Task: estimate the r2SCAN-D4//ωB97X-D3(BJ) result for the gas-phase protolysis Ir(CH2CHCHCH2)Cp + N2H4 → Ir(CH2CHCHCH2)(NH2NH) + CpH (remark: the same calculation in ωB97M-V missed its lab check on activation energies; the saddle lies below the separated products).
Answer: enthalpy barrier at 298 K with respect to the free reactants on the singlet potential energy surface 102.3 kJ mol⁻¹

Q: What does rev-vdW-DF2 on r2SCAN+rVV10 geometries give for one Ne atom in a-InGaZnO4 (at one cell's bottleneck, in a ring of 2 Ga, 2 In, 1 Zn and 5 O atoms, centred 1.46 Å from the nearest atom of the undisturbed glass, closest contact Ne to O 2.22 Å) (remark: not checked against measurements; a learned potential made the glass; bonds of the glass change; the top is approximate, as no saddle converged)?
A: The permeation energy barrier ΔE_perm (top of the easiest pathway through the glass, with the free gas as zero) is 2.69 eV and the ETS − E_min for diffusion (TS: highest point of the easiest path through the glass, min: lowest-energy site) is 2.18 eV.

Q: What does LAK on r2SCAN geometries give for an In atom (bonded to 6 O; 3.92 Å from the defect) at an O vacancy with one H 2.4 Å away (charge -1; as H on metal; the missing O was bonded to 2 In, 1 Ga and 1 Zn; the metals nearest to the vacant site are In at 1.5 Å, In at 1.8 Å, Zn at 2.6 Å, Ga at 2.9 Å and Zn at 3.7 Å) in amorphous In-Ga-Zn-O (In:Ga:Zn = 5:1:3) (remark: such values missed their lab check, which had only other elements; a learned potential made the glass; it may ionize in a larger cell; metals trap two of the electrons, and in HSE06 such forms are almost never as stable as charge +1)?
A: The indium-115 quadrupolar coupling C_Q is 113 MHz.

Task: estimate the DD-PBE0 on HSE06 geometries result for a Be–C defect pair (Be_B–C_N) in boron nitride (No. 216) (spin-1/2 defect with charge -1 in a roughly C_3v configuration).
Answer: sum of B atomic spin populations 0.04 electrons, sum of Be atomic spin populations 0.15 electrons, sum of C atomic spin populations 0.56 electrons and sum of N atomic spin populations 0.25 electrons

Q: What does r2SCAN+rVV10 give for Al(111) with Sn in a quarter of its top layer (remark: the added element's arrangement is assumed)?
A: The work function is 4.32 eV.

Q: What does PBEsol ΔSCF on r2SCAN+rVV10 geometries give for a Zr atom (in a molecule with no bond to the surface; bonded to 3 N and 5 C) of intact adsorbed ZrCp(NMe2)3 on (0001) surface of β-Si3N4 with NH2 and NH coverages of 6.0 and 6.0 nm⁻² (surface coverage 0.67 nm⁻²) (remark: not checked against measurements; less sure for a transition metal in a compound)?
A: The ΔBE Zr 3d5/2 vs. isolated ZrCp(NMe2)3 molecule (Zr bonded to 3 N and 5 C) is -0.59 eV.

Task: estimate the LAK on r2SCAN geometries result for an O atom (bonded to 1 In and 2 Ga; 2.97 Å from the defect) at interstitial H (charge +1; as a hydroxyl; nearest metals In at 2.5 Å, Ga at 2.6 Å, In at 2.6 Å, Ga at 2.8 Å and In at 2.8 Å) in amorphous In-Ga oxide (In:Ga = 2:1) (remark: such values missed their lab check; a learned potential made the glass).
Answer: C_Q (e²qQ/h) of ¹⁷O 5.26 MHz

Task: estimate the RPBE on rescaled r2SCAN geometries result for a freestanding 0.71-nm-thick (001)-oriented thin film of Ru2Al3 (No. 139) (5-atomic-layer slab, both surfaces Al-terminated, unrelaxed spacing of 1.26 Å to the subsurface Ru layer, T = 300 K, transport along [110]) (remark: not checked against measurements).
Answer: conductance per unit width in the ballistic limit (Fermi energy shifted by -0.2 eV) 5.46 G₀/nm, conductance per unit width in the ballistic limit (Fermi energy shifted by -0.1 eV) 4.64 G₀/nm, conductance per unit width in the ballistic limit (Fermi energy shifted by +0.1 eV) 3.94 G₀/nm and conductance per unit width in the ballistic limit (Fermi energy shifted by +0.2 eV) 3.68 G₀/nm

Task: estimate the r2SCAN result for the (111) surface of titanium dioxide (No. 136) (rutile-type, 15.3 Å slab, stepped cut in a 5.46 × 10.69 Å cell at 102°, O atom 0.57 Å below the outermost atom) (remark: may depend on the slab's thickness; the clean faces are a reconstruction, which may need heat to form).
Answer: partial charge from Bader analysis -1.02 e and d_min(O-Ti) 1.799 angstrom

Task: estimate the rev-vdW-DF2 result for an ordered monolayer of the carboxylic acid C3H6O2 (R-COOH → RCOO* + ½ H2, R = ethyl) on bare Ta(110) (3.72 molecules per nm², 2 per cell) (remark: not checked against measurements; a carboxylate has bent over, and binds through its carbon too).
Answer: ΔE_rxn per molecule (vs uncoated surface + gas, negative if favourable) -3.58 eV and areal reaction energy ΔE/A (uncoated surface and gas as reference, ΔE < 0 favorable) -13.3 eV/nm²

Q: What does r2SCAN+rVV10//rev-vdW-DF2 give for the decomposition of Al(CH3CH(CH2)CH3)2* to Al(CH3CH(CH2)CH3)* and CH3CH(CH2)CH3* on the Al/Ru-terminated (110) surface of RuAl (remark: the same calculation in rev-vdW-DF2 missed its lab check; the slab's lower magnetic state isn't used)?
A: The forward activation barrier from the adsorbed reactant is 0.17 eV.

Q: What does HSE06 ΔSCF on r2SCAN geometries give for an In atom (with a share of the trapped electrons; neighbours O at 2.11, 2.31, 2.34 and 2.34 Å; nearest metal Zn at 2.61 Å; 2.2 Å from the defect) at an O vacancy holding one H (charge -1; as H on metal; the missing O was bonded to 1 In and 3 Zn; nearest metals Zn at 1.9 Å, Zn at 2.1 Å, Zn at 2.1 Å, In at 2.2 Å and Zn at 3.1 Å) in amorphous In-Zn-O with In:Zn = 1:3 (remark: not checked against measurements; a learned potential made the glass; it may ionize in a larger cell; metals trap two of the electrons, and in HSE06 such forms are almost never as stable as charge +1; without the cell's charged background, about 0.2 eV higher per unit of positive charge)?
A: The In 3d XPS binding energy shift vs. the mean over In atoms in the defect-free film is -0.35 eV.

Q: What does RPBE//rev-vdW-DF2 give for the surface reaction COOH* → CO* + OH* on C54 TiSi2(131) (Si/Ti termination, a < b < c setting) (remark: not checked against measurements)?
A: The ΔrE for separately adsorbed species is -1.32 eV.

Task: estimate the r2SCAN result for molecular O2 at an interstitial site in a-Ga-Zn-O (Ga:Zn atomic ratio 1:1) (charge -2, as a peroxide ion, with O bonded to Zn at 1.98 Å, Zn at 1.98 Å, and O bonded to Zn at 2.01 Å, Zn at 2.03 Å, Zn at 2.48 Å) (remark: a learned potential made the glass).
Answer: O–O bond distance 1.495 angstrom, largest harmonic vibrational wavenumber with only the defect atoms free to move 857 1/cm and Bader charge averaged over those O atoms -0.71 e

Task: estimate the r2SCAN on r2SCAN+rVV10 geometries result for an O atom (in C4H10AlO; bonded to C and Al; accepting an H bond from N) of the adsorbed product of the step N-H* + AlMe2(OiPr) → N-AlMe(OiPr)* + CH4 on (111) surface of TiN with a full NH overlayer where the next nitrogen layer would lie (surface coverage 1.08 nm⁻²) (remark: an idealized termination; the product may have lower forms).
Answer: Bader effective charge of oxygen in the ground state -1.38 e

Task: estimate the r2SCAN on r2SCAN+rVV10 geometries result for one NO molecule in amorphous organosilicate dielectric (SiCOH) containing one -CH3 group per silicon atom (simulated as Si22C22O33H66) (at the bottleneck of one simulation cell, centered 1.68 Å from the nearest atom of the unperturbed glass, shortest guest–host contact O···H 2.50 Å) (remark: not checked against measurements; the glass is a bond-switching model; the search can miss sites where the gas takes an electron or reacts; what the saddle joins is unconfirmed; one of the path's saddles is unconfirmed, so the barrier may be too low; a lower path may be missing; the top is approximate, as no saddle converged).
Answer: permeation energy barrier ΔE_perm (top of the easiest pathway through the glass, with the free gas as zero) 0.24 eV and ETS − E_min for diffusion (TS: highest point of the easiest path through the glass, min: lowest-energy site) 0.34 eV

Q: What does HSE06 give for Y on Zr's site in monoclinic ZrO2 (P21/c) (charge 0, spin 1/2, about C1 symmetry, nucleus: Y with 7 O at 2.17 to 2.37 Å, part of the defect, 2.37 Å from the atom with the most spin) (remark: a lower, rearranged state exists; the isotropic part lacks core polarization)?
A: The ⁸⁹Y isotropic hyperfine coupling constant is 3.31 MHz and the ⁸⁹Y dipolar hyperfine coupling constant T (A∥ = A_iso + 2T) is 0.12 MHz.

Task: estimate the DD-r2SCAN result for a F–N defect pair (F_O–N_O) in cubic scandium oxide (No. 206) (most stable configuration of each charge state) (remark: not checked against measurements).
Answer: trace of the relaxation volume tensor for q = -1, EF at the VBM 6.6 Å3 and relaxation volume ΔV_rel of the -1 charge state, Fermi energy at the conduction band edge 5.3 Å3

Task: estimate the r2SCAN+rVV10 result for polar orthorhombic (Pca21) HfO2 with Ho on 12.5% of the cation sites and compensating vacancies on 3.12% of the O sites (zero stress, one Hf28Ho4O62 SQS supercell, coherent switching path through the t-phase).
Answer: mean anion displacement relative to the cations 0.413 angstrom and effective charge of an anion over its travel -1.99 e

Task: estimate the PBEsol on HSE06 geometries result for a C–N defect pair (C_O–N_O) in HZO (No. 7) (polar orthorhombic phase, Hf and Zr in alternate (001) planes, charge 0, spin 1/2, on the O site with 2 Hf and 2 Zr at a mean 2.19 Å and the O site with 2 Hf and 2 Zr at a mean 2.19 Å, about C1 symmetry, nucleus: Hf with 6 O at 2.03 to 2.39 Å and 1 C at 2.60 Å, 2.6 Å from the atom with the most spin) (remark: the isotropic part lacks core polarization).
Answer: ¹⁷⁷Hf Fermi contact hyperfine interaction 29.8 MHz and dipolar ¹⁷⁷Hf hyperfine coupling constant T (A∥ = a_iso + 2T) 5.86 MHz

Q: What does ωB97M-V/SMD//B3LYP-D4 give for the second intermediate in the aqueous cleavage of the Si-O bond of SiF3-OGa(OH)2(H2O) (a cluster model of a silicate of Ga) by water (3 further explicit waters, in pure water, associative path; at this point: adduct)?
A: The Wiberg bond index (WBI) for the Si-O bond to the departing group is 0.58, the partial charge on the central Si from IAO population analysis is 2.02 e and the IAO charge on the leaving O is -0.83 e.

Task: estimate the r2SCAN-D4/SMD//B3LYP-D4 result for the aqueous cleavage of the Ge-O bond of Ge(GeH3)3-OGeH3 (a cluster model of germanium's native oxide) by HF with H3O⁺ (extra explicit H2O: 3, etchant: 1 mol/L, preassociated, mechanism: associative) (remark: this method missed its lab check; the change with temperature is unreliable).
Answer: per-bond log10 TST rate (rate in s⁻¹) for 1 M preassociated etchant at T = 80 °C 8.3

Task: estimate the r2SCAN result for a B–O defect pair (B_Ga–O_N) in gallium nitride (charge +1, Cs symmetry, local vibrational mode: the 2nd highest of 10).
Answer: isotopic shift Δν in the harmonic approximation (¹⁰B relative to ¹¹B at the B atom of the defect) 30.2 1/cm

Task: estimate the PBE0-D3(BJ) on r2SCAN+rVV10 geometries result for the reaction As-As + HF → As-F + H-As of one molecule with one As-As bond in amorphous As2Se3 (at one 2.57 Å bond picked for a low product, with the attacked As bonded to 2 Se and 1 As, and the leaving As to 2 Se and 1 As at angles of 97° and 98° to the bond) (remark: a learned potential made the glass).
Answer: calculated zone-center band gap of the bare supercell before adding the molecule 2.62 eV, calculated supercell band gap at Γ with the unreacted molecule nearby 2.62 eV and calculated Eg (supercell, Γ, product state) 2.63 eV

Q: What does binary-encounter-Bethe (BEB) theory on G0W0 levels//ωB97X-D3(BJ) give for gaseous TaCl5(py) (name: pentachloro(pyridine)tantalum) (remark: not checked against measurements)?
A: The total ionization cross section at an incident electron energy of 100 eV is 33.7 Å², the total ionization cross section at an incident electron energy of 200 eV is 26.2 Å², the total ionization cross section at an incident electron energy of 500 eV is 15.2 Å² and the total ionization cross section at an incident electron energy of 1000 eV is 9.13 Å².

Task: estimate the r2SCAN result for an O atom (bonded to 1 In, 1 Ga and 2 Zn; 3.69 Å from the defect) at an O vacancy (charge +2; the missing O was bonded to 2 In, 1 Ga and 1 Zn; nearest metals Zn at 2.2 Å, In at 2.3 Å, In at 2.3 Å, Ga at 2.9 Å and Ga at 3.2 Å) in amorphous In-Ga-Zn-O (In:Ga:Zn = 1:3:2) (remark: such values missed their lab check; a learned potential made the glass).
Answer: C_Q (e²qQ/h) of ¹⁷O 3.21 MHz and electric-field-gradient (EFG) asymmetry η 0.41

Task: estimate the HSE06 + one-dimensional multiphonon theory result for an Al–vacancy defect pair (Al_Si–V_C) in 4H-silicon carbide (hexagonal (h) Si site and quasicubic (k) C site, spin moment 0 μB (q = -1) and 1 μB (q = -2), metastable at q = -1) (remark: the spin is unsure; a lower electronic state was found; depends on where the coupling is taken; such values missed their lab check badly, and real capture can be far faster).
Answer: direct NMP electron capture cross section, 300 K, charge state -1 2.2e-21 cm², direct NMP electron capture cross section, 150 K, charge state -1 1.3e-22 cm², direct NMP electron capture cross section, 450 K, charge state -1 7.5e-21 cm², direct multiphonon electron capture coefficient at 300 K for the defect in charge state -1 4.3e-14 cm³/s and apparent activation energy for thermally activated electron capture, from σn(T) near 300 K, capture at charge -1 0.09 eV

Task: estimate the LDA result for a cell of 16 SrO formula units in the NaCl structure with 1 Ba substituting for Sr (zero stress, Im-3m, pseudocubic axes a ≤ b ≤ c) (remark: not checked against measurements).
Answer: a-axis lattice constant 5.095 angstrom, unit-cell edge length b 5.095 angstrom, unit cell parameter c 5.095 angstrom and V_cell/Z 33.06 Å3

Task: estimate the harmonic transition-state theory on RPBE//rev-vdW-DF2 result for the elementary step cyclo[C(CH)CCHCHCH]_ads → cyclo[C(CH)CCCHCH]_ads + H_ads at the Al-terminated Ni2Al3(10-11) surface.
Answer: log10 kf(200 °C) in s⁻¹ 0.1, log10 kf(300 °C) in s⁻¹ 2.3, log10 kf(400 °C) in s⁻¹ 3.9 and base-10 logarithm of the per-site reverse rate constant in s⁻¹ at 300 °C and unit coverages 2.5

Q: What does r2SCAN give for In2O3 (Ia-3) with I on 4.17% of the O sites (1.9×10²¹ cm⁻³) (periodic array of neutral dopants, at the undoped r2SCAN lattice) (remark: the same calculation in HSE06 missed its lab check)?
A: The relative change in optical effective mass due to spin-orbit coupling for the undoped host with rigid bands at the same electron density is 0.0 %.

Task: estimate the r2SCAN + T-matrix result for Al-site P (P_Al) in alpha-alumina (electrically neutral) (remark: not checked against measurements).
Answer: lowest resonance frequency of phonon scattering from scattering phase shifts, sharp and broad resonances alike 6.3 THz

Task: estimate the r2SCAN+rVV10 result for one H2 molecule in amorphous GeSe2 (at one cell's bottleneck, centred 2.21 Å from the nearest atom of the undisturbed glass, closest contact H to Se 2.72 Å) (remark: a learned potential made the glass).
Answer: site-to-site jump distance across the barrier 4.4 angstrom, net displacement of the most displaced host atom in the barrier-crossing event 0.5 angstrom, single-hop migration barrier from the shallower site (coarser settings) 0.24 eV and activation energy for that single hop out of the deeper well (coarser computational settings) 0.29 eV